Computed values

1. BaNi2SnSb (P4/nmm), (100) surface, 4.5 Å film: r2SCAN+rVV10 WF 3.48 eV